First-principles data

According to DFT (PBEsol), PdAuSn8 (C222) (remark: doubtful: it includes the strain energy of another functional's geometry) has an energy of formation of -0.21 eV per atom. At the DFT (PBE) level, V2MnCoSb2 (R3m) shows an energy of formation of -0.18 eV per atom. As measured, YCl3 (C2/m) has a formation enthalpy of -234.8 kcal/mol (298 K, solution calorimetry). According to DFT (PBE), YCl3 (C2/m, no. 12) (remark: doubtful: it includes the strain energy of another functional's geometry) has an energy of formation of -2.47 eV per atom. According to DFT (PBEsol), HgZnSSe (R3m) has an energy of formation of -0.46 eV per atom.